Computed values

AlNi3Y2Ge4 in P-4m2, no. 115 was studied in r2SCAN, where its ε2 at 3 eV excluding the intraband (Drude) term equals 14 and its ε2 at 5 eV excluding the intraband (Drude) term equals 13. InAg4Sc in F-43m, no. 216 was studied in r2SCAN, where its ε2 at 0.5 eV excluding the intraband (Drude) term equals 31, its ε2 at 0.75 eV excluding the intraband (Drude) term equals 45, its ε2 at 1 eV excluding the intraband (Drude) term equals 104, its ε2 at 1.25 eV excluding the intraband (Drude) term equals 77, its ε2 at 1.5 eV excluding the intraband (Drude) term equals 58 and its ε2 at 2 eV excluding the intraband (Drude) term equals 22. Within r2SCAN, InPt2Mg2 in P4/mbm, no. 127 is found to have an ε2 at 3 eV excluding the intraband (Drude) term of 11 and an ε2 at 5 eV excluding the intraband (Drude) term of 5.0. Within r2SCAN, AuIrZr2 in Amm2, no. 38 is found to have an ε2 at 0.5 eV excluding the intraband (Drude) term of 87, an ε2 at 0.75 eV excluding the intraband (Drude) term of 56, an ε2 at 1 eV excluding the intraband (Drude) term of 45, an ε2 at 1.25 eV excluding the intraband (Drude) term of 30, an ε2 at 1.5 eV excluding the intraband (Drude) term of 24 and an ε2 at 2 eV excluding the intraband (Drude) term of 17. Within r2SCAN, LaAg2 in Imma is found to have an ε2 at 0.5 eV excluding the intraband (Drude) term of 93, an ε2 at 0.75 eV excluding the intraband (Drude) term of 47, an ε2 at 1 eV excluding the intraband (Drude) term of 43, an ε2 at 1.25 eV excluding the intraband (Drude) term of 34, an ε2 at 1.5 eV excluding the intraband (Drude) term of 19 and an ε2 at 2 eV excluding the intraband (Drude) term of 9.1. In2AgRh in P4/mmm, no. 123 was studied in r2SCAN, where its ε2 at 3 eV excluding the intraband (Drude) term equals 10 and its ε2 at 5 eV excluding the intraband (Drude) term equals 8.2. Al2ZnPd4La in R-3m, no. 166 was studied in r2SCAN, where its ε2 at 0.5 eV excluding the intraband (Drude) term equals 112, its ε2 at 0.75 eV excluding the intraband (Drude) term equals 58, its ε2 at 1 eV excluding the intraband (Drude) term equals 39, its ε2 at 1.25 eV excluding the intraband (Drude) term equals 32, its ε2 at 1.5 eV excluding the intraband (Drude) term equals 21 and its ε2 at 2 eV excluding the intraband (Drude) term equals 8.4. Al3Y2 in Immm, no. 71 was studied in r2SCAN, where its ε2 at 3 eV excluding the intraband (Drude) term equals 14 and its ε2 at 5 eV excluding the intraband (Drude) term equals 7.5. Within r2SCAN, In9HfLa2 in P4/mmm, no. 123 is found to have an ε2 at 0.5 eV excluding the intraband (Drude) term of 121, an ε2 at 0.75 eV excluding the intraband (Drude) term of 49, an ε2 at 1 eV excluding the intraband (Drude) term of 33, an ε2 at 1.25 eV excluding the intraband (Drude) term of 35, an ε2 at 1.5 eV excluding the intraband (Drude) term of 35 and an ε2 at 2 eV excluding the intraband (Drude) term of 22. Pa2ThLa3N6 in C2/m, no. 12 was studied in r2SCAN, where its ε2 at 0.5 eV excluding the intraband (Drude) term equals 66, its ε2 at 0.75 eV excluding the intraband (Drude) term equals 36, its ε2 at 1 eV excluding the intraband (Drude) term equals 19, its ε2 at 1.25 eV excluding the intraband (Drude) term equals 13, its ε2 at 1.5 eV excluding the intraband (Drude) term equals 9.7 and its ε2 at 2 eV excluding the intraband (Drude) term equals 6.3. GaNb3CN in P-3m1, no. 164 was studied in r2SCAN, where its ε2 at 3 eV excluding the intraband (Drude) term equals 14 and its ε2 at 5 eV excluding the intraband (Drude) term equals 8.3. Within r2SCAN, Mg14NiZn in P-6m2 is found to have an ε2 at 0.5 eV excluding the intraband (Drude) term of 70, an ε2 at 0.75 eV excluding the intraband (Drude) term of 62, an ε2 at 1 eV excluding the intraband (Drude) term of 93, an ε2 at 1.25 eV excluding the intraband (Drude) term of 58, an ε2 at 1.5 eV excluding the intraband (Drude) term of 45 and an ε2 at 2 eV excluding the intraband (Drude) term of 18. Al4ZnAg in C2/m, no. 12 was studied in r2SCAN, where its ε2 at 3 eV excluding the intraband (Drude) term equals 13 and its ε2 at 5 eV excluding the intraband (Drude) term equals 2.0. Ca2Au6Ge in P-3m1 was studied in r2SCAN, where its ε2 at 0.5 eV excluding the intraband (Drude) term equals 58, its ε2 at 0.75 eV excluding the intraband (Drude) term equals 46, its ε2 at 1 eV excluding the intraband (Drude) term equals 42, its ε2 at 1.25 eV excluding the intraband (Drude) term equals 39, its ε2 at 1.5 eV excluding the intraband (Drude) term equals 25 and its ε2 at 2 eV excluding the intraband (Drude) term equals 19. Within r2SCAN, AlTiRh2 in I4/mmm, no. 139 is found to have an ε2 at 0.5 eV excluding the intraband (Drude) term of 12, an ε2 at 0.75 eV excluding the intraband (Drude) term of 15, an ε2 at 1 eV excluding the intraband (Drude) term of 17, an ε2 at 1.25 eV excluding the intraband (Drude) term of 17, an ε2 at 1.5 eV excluding the intraband (Drude) term of 19 and an ε2 at 2 eV excluding the intraband (Drude) term of 21. ZrYbAs2 in R-3m, no. 166 was studied in r2SCAN, where its ε2 at 3 eV excluding the intraband (Drude) term equals 8.3 and its ε2 at 5 eV excluding the intraband (Drude) term equals 10. Sn2AgSbTe4 in P2/m, no. 10 was studied in r2SCAN+rVV10, where its ε2 at 0.5 eV excluding the intraband (Drude) term equals 66, its ε2 at 0.75 eV excluding the intraband (Drude) term equals 76, its ε2 at 1 eV excluding the intraband (Drude) term equals 80, its ε2 at 1.25 eV excluding the intraband (Drude) term equals 64, its ε2 at 1.5 eV excluding the intraband (Drude) term equals 40 and its ε2 at 2 eV excluding the intraband (Drude) term equals 25. In2Au10Sr in Fmmm, no. 69 was studied in r2SCAN, where its ε2 at 0.5 eV excluding the intraband (Drude) term equals 84, its ε2 at 0.75 eV excluding the intraband (Drude) term equals 76, its ε2 at 1 eV excluding the intraband (Drude) term equals 53, its ε2 at 1.25 eV excluding the intraband (Drude) term equals 45, its ε2 at 1.5 eV excluding the intraband (Drude) term equals 29 and its ε2 at 2 eV excluding the intraband (Drude) term equals 14. Within r2SCAN, Au2Pd7Ca3 in R-3m, no. 166 is found to have an ε2 at 0.5 eV excluding the intraband (Drude) term of 39, an ε2 at 0.75 eV excluding the intraband (Drude) term of 32, an ε2 at 1 eV excluding the intraband (Drude) term of 42, an ε2 at 1.25 eV excluding the intraband (Drude) term of 42, an ε2 at 1.5 eV excluding the intraband (Drude) term of 32 and an ε2 at 2 eV excluding the intraband (Drude) term of 19. AlNi4Ti3 in P4/mmm, no. 123 was studied in r2SCAN, where its ε2 at 0.5 eV excluding the intraband (Drude) term equals 73, its ε2 at 0.75 eV excluding the intraband (Drude) term equals 37, its ε2 at 1 eV excluding the intraband (Drude) term equals 23, its ε2 at 1.25 eV excluding the intraband (Drude) term equals 13, its ε2 at 1.5 eV excluding the intraband (Drude) term equals 11 and its ε2 at 2 eV excluding the intraband (Drude) term equals 13. PtCo5 in P4/mmm, no. 123 was studied in r2SCAN, where its ε2 at 0.5 eV excluding the intraband (Drude) term equals 69, its ε2 at 0.75 eV excluding the intraband (Drude) term equals 52, its ε2 at 1 eV excluding the intraband (Drude) term equals 44, its ε2 at 1.25 eV excluding the intraband (Drude) term equals 33, its ε2 at 1.5 eV excluding the intraband (Drude) term equals 25 and its ε2 at 2 eV excluding the intraband (Drude) term equals 20. NbWPt14 in P4/mmm was studied in r2SCAN, where its ε2 at 3 eV excluding the intraband (Drude) term equals 19 and its ε2 at 5 eV excluding the intraband (Drude) term equals 6.3. Within r2SCAN, NbPd12Zn3 in P4/mmm is found to have an ε2 at 0.5 eV excluding the intraband (Drude) term of 80, an ε2 at 0.75 eV excluding the intraband (Drude) term of 72, an ε2 at 1 eV excluding the intraband (Drude) term of 39, an ε2 at 1.25 eV excluding the intraband (Drude) term of 33, an ε2 at 1.5 eV excluding the intraband (Drude) term of 35 and an ε2 at 2 eV excluding the intraband (Drude) term of 27. MgGd in P4/mmm, no. 123 was studied in r2SCAN, where its ε2 at 0.5 eV excluding the intraband (Drude) term equals 46, its ε2 at 0.75 eV excluding the intraband (Drude) term equals 30, its ε2 at 1 eV excluding the intraband (Drude) term equals 21, its ε2 at 1.25 eV excluding the intraband (Drude) term equals 17, its ε2 at 1.5 eV excluding the intraband (Drude) term equals 18 and its ε2 at 2 eV excluding the intraband (Drude) term equals 13. Within r2SCAN, MnIr2Pt in P4/mmm is found to have an ε2 at 3 eV excluding the intraband (Drude) term of 21 and an ε2 at 5 eV excluding the intraband (Drude) term of 6.2. Al4Au2Hf3 in C2/m, no. 12 was studied in r2SCAN, where its ε2 at 0.5 eV excluding the intraband (Drude) term equals 40, its ε2 at 0.75 eV excluding the intraband (Drude) term equals 32, its ε2 at 1 eV excluding the intraband (Drude) term equals 30, its ε2 at 1.25 eV excluding the intraband (Drude) term equals 27, its ε2 at 1.5 eV excluding the intraband (Drude) term equals 25 and its ε2 at 2 eV excluding the intraband (Drude) term equals 19. Sb8S3 in R-3m was studied in r2SCAN+rVV10, where its ε2 at 3 eV excluding the intraband (Drude) term equals 23 and its ε2 at 5 eV excluding the intraband (Drude) term equals 6.3. Within r2SCAN, Ru2EuGe2 in I4/mmm, no. 139 is found to have an ε2 at 3 eV excluding the intraband (Drude) term of 12 and an ε2 at 5 eV excluding the intraband (Drude) term of 8.5. Cr2Al in P-3m1 was studied in r2SCAN, where its ε2 at 0.5 eV excluding the intraband (Drude) term equals 8.3, its ε2 at 0.75 eV excluding the intraband (Drude) term equals 26, its ε2 at 1 eV excluding the intraband (Drude) term equals 29, its ε2 at 1.25 eV excluding the intraband (Drude) term equals 24, its ε2 at 1.5 eV excluding the intraband (Drude) term equals 21 and its ε2 at 2 eV excluding the intraband (Drude) term equals 28. Sc2Pt2InAl3 in Cm was studied in r2SCAN, where its ε2 at 3 eV excluding the intraband (Drude) term equals 12 and its ε2 at 5 eV excluding the intraband (Drude) term equals 9.9. PdLa4Se2S in P2/m, no. 10 was studied in r2SCAN+rVV10, where its ε2 at 0.5 eV excluding the intraband (Drude) term equals 39, its ε2 at 0.75 eV excluding the intraband (Drude) term equals 27, its ε2 at 1 eV excluding the intraband (Drude) term equals 19, its ε2 at 1.25 eV excluding the intraband (Drude) term equals 14, its ε2 at 1.5 eV excluding the intraband (Drude) term equals 11 and its ε2 at 2 eV excluding the intraband (Drude) term equals 4.0. Sn2Pt3Rh in Pmc21, no. 26 was studied in r2SCAN, where its ε2 at 3 eV excluding the intraband (Drude) term equals 12 and its ε2 at 5 eV excluding the intraband (Drude) term equals 8.6.